Simulation summary

| crystal | symmetry | system | functional | remark | result |
|---|---|---|---|---|---|
| tetragonal Cs2SeI4 | I4/mmm | +2.4% biaxial strain parallel to (001) | CHGNet 0.3.0+D3(BJ) (machine-learned potential) | - | lowest optical phonon at the zone centre (negative if imaginary) -31.50 cm⁻¹ |
| rhombohedral Ru2Pt3 | R-3m | +0.8% biaxial strain parallel to (0001) | PBEsol | without LO-TO splitting | top optical phonon 269 cm⁻¹ |
| trigonal BaIrAsO6 | P312 | - | LDA | without LO-TO splitting | top optical phonon 719 cm⁻¹ |
| K2ZrO3 | Cmmm | - | HSE12 | - | calculated smallest direct gap 4.433 eV |
| tetragonal YTaAs | I4/mmm | - | LDA | doubtful | density of states within about 0.4 eV of the Fermi level 0.608 states/eV per atom |
| Na2TiTeO6 | R-3 | - | HSE06 | - | lowest optical phonon at the zone centre (negative if imaginary) 72.62 cm⁻¹ |
| rhombohedral Zr4CN3 | R-3m | at 9 GPa | PET-MAD-S 1.6 (machine-learned potential) | without LO-TO splitting | top optical phonon 593 cm⁻¹ |
| tetragonal BaPtZn3 | I4mm | - | HSE06 | - | energy of formation -0.45 eV per atom |